DFT results

1. FeTiSiO5 in C2/c, double counting: following, kelvin: 600: PBEsol+DMFT at 600 K, paramagnetic paramagnet's gap by DMFT 1.4 eV, paramagnet's largest lasting local moment along one axis by DMFT 3.9 μB, largest instantaneous local moment along one axis by DMFT 3.94 μB